MACE-MPA-0+D3(BJ) (machine-learned potential) predicts that GaInO$_3$ (R3c) has a ΔE$_{mix}$ vs. R$\bar{3}$c Ga$_2$O$_3$ and R$\bar{3}$c In$_2$O$_3$ of 20.37 meV per atom.
r2SCAN+D4 predicts that ordered In$_{1.5}$Ga$_{0.5}$O$_3$ (R3) (remark: doubtful: it includes the strain energy of another functional's geometry) has a ΔE$_{mix}$ vs. R$\bar{3}$c Ga$_2$O$_3$ and R$\bar{3}$c In$_2$O$_3$ of 22.48 meV per atom.